1. FeKSeS (C2): DFT-r2SCAN conduction-band density of states effective mass 4.923 m₀, electron effective mass in the lightest direction 2.242 m₀, heaviest principal electron mass 18.741 m₀, energy separation to the next conduction band at the CBM 0.13 eV, density of states effective mass of holes m_dh 1.871 m₀, hole effective mass in the lightest direction 0.705 m₀